Computed values

At the transition-state theory on r2SCAN+rVV10 level, bis(ethylcyclopentadienyl)ruthenium adsorbed on a full inhibitor layer of butylphosphonic acid (bound by BuPO3H2 + OH* → PC4H10O3* + H2O; 3.4 per nm²), less one molecule per cell, on amorphous TiO2 with 4.1 OH per nm² (1.46 nm² cell) (remark: not checked against measurements; one patch of a glass that a learned potential made; the reference layer relaxed to a lower form; with estimated vibrations) shows a log10 of the prefactor of molecular desorption in s⁻¹ (250 °C) of 18.2.
According to transition-state theory on r2SCAN+rVV10, H2 adsorbed on N-bound MoF₅ fragment from the reaction of MoF₆ with surface N-H (byproduct HF) on amorphous Si₃N₄ having 4.3 NH₂ and 4.3 NH per nm² (1.16 nm² periodic slab model) (remark: not checked against measurements; one patch of a glass that a learned potential made; the precursor's own reaction is doubtful; the slab has a lower form) has a log10 of the prefactor of molecular desorption in s⁻¹ (250 °C) of 12.6, a log10 of the rate constant of molecular desorption in s⁻¹ (150 °C) of 12.7, a log10 of the rate constant of molecular desorption in s⁻¹ (250 °C) of 12.7, a log10 of the rate constant of molecular desorption in s⁻¹ (350 °C) of 12.6 and a log10 of the rate constant of molecular desorption in s⁻¹ (450 °C) of 12.6.